compound & symmetry & system & theory & result \\
\hline
ordered Mg0.2Zn0.8S0.2Se0.8 & R3m & bismuth replacing zinc (site 2 of 4), 1 out of 12 & r2SCAN+D3(BJ) & cell spin magnetic moment 1 μ_B; maximum local spin moment 0.235 μ_B \\
ordered Cd0.75Hg0.25Te & Pm & neutral mercury-on-cadmium antisite defect (site 2 of 3), 32-atom cell, μi = μi(pure element) & DFT (PBEsol) & formation energy 0.5 eV \\
TiSi2 & - & (001) film, about 7 Å thick, with Sn for the outermost Si & r2SCAN meta-GGA & DOS within ~0.2 eV of EF 0.504 states/eV per atom \\
YGa3N4 & Pm & - & HSE06@PBE & calculated band-gap energy 2.3 eV \\